[r2SCAN] Mo3 W5 (space group P2, #3), at 4 GPa: lattice constant a = 2.727 Å, lattice constant b = 8.930 Å, lattice constant c = 5.226 Å, density = 15.99 g/cm³, mean distance to the nearest neighbour = 2.727 Å, shortest distance from Mo to its first shell of neighbours = 2.726 Å
[PET-MAD-S 1.6+D3(BJ) (machine-learned potential)] Bi4 S1 Se2 Te3 (space group Pm, #6), uniaxial strain ∥ [001]: -3%, transverse dimensions constant: energy relative to the unstrained cell = 3.791 meV/atom, uniaxial stress, positive in tension = -1.392 GPa
[rev-vdW-DF2] Mo3 Te8 W1 (space group Imm2, #44): calculated band gap = 0.73 eV
[PET-OMat-S (machine-learned potential)] Co1 Li6 Mn1 N4 (space group I222, #23), +1.5% (001) biaxial strain: energy relative to the unstrained cell = 3.133 meV/atom, mean in-plane stress, positive in tension = 3.619 GPa
[MACE-MPA-0 (machine-learned potential)] Pb2 Rh3 S2 (space group R3̄m, #166), +1% (0001) biaxial strain: energy relative to the unstrained cell = 1.939 meV/atom, mean in-plane stress, positive in tension = 1.552 GPa
[PET-OMat-S (machine-learned potential)] TiCoAl2 (space group R-3m): bulk modulus = 114 GPa
[PBE] FeB-type TiB, +6.75% [100]/[001] shear strain: density of states within about 0.2 eV of the Fermi level = 0.527 states/eV per atom, energy relative to the unstrained cell = 27.20 meV/atom, shear stress = 12.00 GPa
[PBEsol] Li4HfCO6 (space group C2): volume = 10.7 Å³/atom